Simulation summary

- In2USnCl8 (space group P-1): r²SCAN+rVV10 electron effective mass m_e* at 5° from c 17 mₑ, electron effective mass m_e* at 14° to [1−10] 46 mₑ
- rhombohedral Rb3PbIn3O8 (space group R-3m, no. 166): r2SCAN m_n* parallel to the (001) plane 0.34 mₑ, c-axis electron effective mass 0.54 mₑ
- orthorhombic LiAgS (space group Cmme, no. 67): r2SCAN c-axis electron effective mass 0.36 mₑ, m_e*[010] 0.45 mₑ, effective electron mass in the a direction 0.89 mₑ
- tetragonal AcPSe (space group I4mm, no. 107): r²SCAN+rVV10 m_n* parallel to the (001) plane 0.42 mₑ, c-axis electron effective mass 10 mₑ
- monoclinic sodium iron double tungstate (space group P2/c, no. 13): r²SCAN+U m_e*[010] 30 mₑ, c-axis electron effective mass 35 mₑ
- tetragonal FrYSe4 (space group P4/nbm, no. 125): r²SCAN+rVV10 m_n* parallel to the (001) plane 0.36 mₑ, c-axis electron effective mass 2.3 mₑ
- monoclinic Na2Ce2US6 (space group C2/m, no. 12): r²SCAN+rVV10 electron m* at 2° relative to the a axis 3.0 mₑ, m_e*[010] 5.3 mₑ, electron effective mass at 2° from the normal to the ab plane 18 mₑ
- monoclinic CsRb2InI4 (space group P2/m, no. 10): r²SCAN+rVV10 m_e*[010] 0.35 mₑ, CB effective mass m_e* at 15° from the a* direction 0.73 mₑ, electron effective mass m_e* at 15° from c 2.0 mₑ
- Rb2MnBr4 (space group I4/mmm): r²SCAN+U+rVV10 m_n* parallel to the (001) plane 0.39 mₑ, c-axis electron effective mass 1.1 mₑ
- tetragonal Sr2RhH5 (space group I4mm, no. 107): r2SCAN m_n* parallel to the (001) plane 0.83 mₑ, c-axis electron effective mass 0.61 mₑ
- trigonal C6H15NO4 (space group P-3, no. 147): r²SCAN+rVV10 m_n* parallel to the (001) plane 1.4 mₑ, c-axis electron effective mass 2.1 mₑ
- trigonal Rb3Bi(AsO4)2 (space group P-3m1, no. 164): r2SCAN m_n* parallel to the (001) plane 0.33 mₑ, c-axis electron effective mass 2.2 mₑ
- rhombohedral CdNiGa4O8 (space group R3m, no. 160): r²SCAN+U m_n* parallel to the (001) plane 0.26 mₑ, c-axis electron effective mass 0.25 mₑ
- tetragonal Ag2RuF6 (space group P4/mnc, no. 128): r2SCAN m_n* parallel to the (001) plane 16 mₑ, c-axis electron effective mass 28 mₑ
- monoclinic Ba3Sb2S7 (space group C2/c, no. 15): r²SCAN+rVV10 electron effective mass m_e* at 18° from c 0.89 mₑ, m_e*[010] 1.2 mₑ, CB effective mass m_e* at 18° from the a* direction 3.3 mₑ
- monoclinic Tl3Nd2DyS6 (space group C2/m, no. 12): r²SCAN+rVV10 effective electron mass in the a direction 0.65 mₑ, m_e*[010] 0.74 mₑ, conduction-band effective mass normal to the (001) plane 6.2 mₑ
- monoclinic Ba6N3Br2Cl (space group C2/m, no. 12): r²SCAN+rVV10 m_e*[010] 0.53 mₑ, electron effective mass m_e* at 30° to [101] 0.54 mₑ, electron effective mass m_e* at 12° to [10−1] 0.65 mₑ
- schafarzikite (FeSb2O4): r²SCAN+U m_n* parallel to the (001) plane 3.6 mₑ, c-axis electron effective mass 0.50 mₑ
- orthorhombic C4AF (space group Ima2, no. 46): r²SCAN+U c-axis electron effective mass 13 mₑ, m_e*[010] 30 mₑ
- CoI2·2H2O (space group P-1): r²SCAN+U+rVV10 electron m* at 2° relative to the a axis 12 mₑ, electron effective mass at 5° from the b axis 20 mₑ
- rhombohedral HgZrSe2 (space group R-3m, no. 166): r²SCAN+rVV10 m_n* parallel to the (001) plane 0.30 mₑ, c-axis electron effective mass 0.33 mₑ
- orthorhombic Ba2CuO3 (space group Immm, no. 71): r2SCAN m_e*[010] 0.42 mₑ, c-axis electron effective mass 11 mₑ
- trigonal TlCuTcBr6 (space group P312, no. 149): r²SCAN+rVV10 m_n* parallel to the (001) plane 2.9 mₑ, c-axis electron effective mass 18 mₑ
- monoclinic Ag2Hg7P8Br6 (space group C2/m, no. 12): r2SCAN m_e*[010] 0.37 mₑ, electron effective mass at 14° from the normal to the ab plane 0.47 mₑ, electron m* at 14° relative to the a axis 2.5 mₑ